Formula & Case & Theory & Remark & Excess stress per face along the cell's 7.25 Å edge (positive if tensile) [N/m] & Excess stress per face perpendicular to the cell's 7.25 Å edge (positive if tensile) [N/m] & Magnitude of the shear excess stress per face along the cell's 7.25 Å edge [N/m] \\
\hline
free-standing (111) slab of polar orthorhombic (Pca21) Hf$_{0.5}$Zr$_{0.5}$O$_2$ with 5 cation layers & clean slab, biaxial strain of +1.5%, polar axis along c, alternating Hf/Zr layers & r2SCAN+rVV10 & not checked against measurements; includes the effect of the field from its faces' net charge & 2.36 & 1.16 & 0.41 \\